Task: estimate the r2SCAN result for LiNbO3 (R3c) (LiNbO3-type structure, in uniaxial strain normal to (10-10), lateral lattice held).
Answer: length of the most stretched Li–O bond at 0% tensile strain 2.049 Å, length of the most stretched Li–O bond at 1.2% tensile strain 2.078 Å, length of the most stretched Li–O bond at 3% tensile strain 2.132 Å, length of the most stretched Li–O bond at 6% tensile strain 2.237 Å, length of the most stretched Li–O bond at 7.5% tensile strain 2.339 Å and length of the most stretched Li–O bond at 8.2% tensile strain 2.448 Å

Task: estimate the r2SCAN result for LiTaO3 (R3c) (LiNbO3-type structure, in compression along [10-10], other stresses relaxed).
Answer: separation of the lithium–oxygen neighbours most extended by the load at 10% applied compressive strain 2.031 Å, separation of the lithium–oxygen neighbours most extended by the load at 12% applied compressive strain 2.039 Å, separation of the lithium–oxygen neighbours most extended by the load at 14% applied compressive strain 2.055 Å and separation of the lithium–oxygen neighbours most extended by the load at 16% applied compressive strain 2.082 Å